DFT results

CrF$_6$Sr (Fm-3m) by DFT (LDA) -> magnetic moment per atom 0.2 μ_B/atom
Hf$_2$MnPt$_9$ (P4/mmm), AFM, alternating (001) planes by hybrid DFT (HSE06) -> magnetic moment per atom 0.0 μ_B/atom
Co$_{12}$Mo$_2$TaW (P-6m2) by DFT (r2SCAN) -> magnetic moment per atom 0.3 μ_B/atom
Eu$_2$Ni$_3$ (P-3m1) by PBEsol+SOC -> magnetic moment per atom 2.8 μ_B/atom
TaCo5 (Cmmm), spins ferromagnetic by GAM -> magnetic moment per atom 1.0 μ_B/atom
CuMnNaSe$_2$ (Cm), (001) plane strained biaxially by +1.6% by N12 -> magnetic moment per atom 0.0 μ_B/atom
Co6Ga5Ge (Cmmm), spins alternating (001) planes by OFR2 -> magnetic moment per atom 0.0 μ_B/atom
Co$_2$FePb (Fm-3m) by DFT-PBEsol -> magnetic moment per atom 1.4 μ_B/atom
BiO$_6$RuSr$_2$ (Fm-3m) by hybrid DFT (HSE06) -> magnetic moment per atom 0.3 μ_B/atom
Ni7Mg (Fm-3m), -0.5% biaxial strain in the (001) plane by DFT (r2SCAN) (remark: doubtful) -> magnetic moment per atom 0.5 μ_B/atom
GeMnNi (P6$_3$/mmc), moments alternating up-down-up-down by hybrid DFT (HSE06) -> magnetic moment per atom 0.0 μ_B/atom
Ba2CrNbO6 (Fm-3m), +0.8% uniaxial strain along [111] by DFT-PBEsol (remark: not the ground state) -> magnetic moment per atom 0.3 μ_B/atom
Cu$_3$NiPt$_2$ (Pmmm) by DFT (LDA) -> magnetic moment per atom 0.1 μ_B/atom
Ti2Ir2CoCuAl2 (P-4m2), spins up-up-down by DFT (r2SCAN) -> magnetic moment per atom 0.1 μ_B/atom
Br$_6$Ni$_2$Zn (P-31m) by hybrid DFT (HSE06) -> magnetic moment per atom 0.4 μ_B/atom
Ir$_8$Mn (I4/mmm) by DFT-PBEsol -> magnetic moment per atom 0.1 μ_B/atom
CaFeOS (Cmc2$_1$), fixed CaCoOS cell by hybrid DFT (HSE06) -> magnetic moment per atom 0.0 μ_B/atom
Fe$_3$Pd$_5$ (Cmmm), moments aligned ferromagnetically by DFT (r2SCAN) -> magnetic moment per atom 1.5 μ_B/atom
α-oxygen, (100) plane strained biaxially by -4.5% by rVV10 -> magnetic moment per atom 1.0 μ_B/atom
Al$_4$Co$_2$Fe (I4/mmm) by SCAN (remark: doubtful) -> magnetic moment per atom 0.0 μ_B/atom
MgAu2CoC (P4/mmm) by DFT-PBEsol -> magnetic moment per atom 0.2 μ_B/atom
Al$_3$Co$_4$Ni (P4mm) by MS1 -> magnetic moment per atom 0.7 μ_B/atom
FeGaIrPt (F-43m) by TM -> magnetic moment per atom 0.9 μ_B/atom
Cd4Co (Ibam) by DFT (r2SCAN) -> magnetic moment per atom 0.3 μ_B/atom
Ge$_2$Pd$_4$Si$_2$V$_2$Zr (Immm) by TM -> magnetic moment per atom 0.3 μ_B/atom
MnCo3Pt2Ni2 (P-4m2), at 4 GPa by WC -> magnetic moment per atom 1.3 μ_B/atom
FeSn2 (I4/mcm), -0.8% biaxial strain in the (001) plane by DFT-PBEsol -> magnetic moment per atom 0.5 μ_B/atom
CsCl-type CoSi (Pm-3m), +1.6% uniaxial strain along [001] by rSCAN -> magnetic moment per atom 0.5 μ_B/atom
FeIrMgSn (F-43m) by optB88-vdW -> magnetic moment per atom 0.5 μ_B/atom
Fe$_6$Mn (C2/m), +3% strain applied along the [010] axis by DFT (r2SCAN) (remark: not the ground state; doubtful: it relaxed to a cell whose proportions differ from the given one's by over 8%) -> magnetic moment per atom 2.9 μ_B/atom
CoFePd$_6$ (P4/mmm), under 10 GPa by hybrid DFT (HSE06) -> magnetic moment per atom 1.0 μ_B/atom
WTi2O6 (P-31m) by SCAN -> magnetic moment per atom 0.2 μ_B/atom